## protolytic elimination of HF from MoHF5 + H2 to form MoH2F4 in the gas phase
ωB97X-D3(BJ) results
H-F distance (new bond, second product): 0.93 angstrom
BO_Mayer(H–F) of the new bond in product 2: 0.97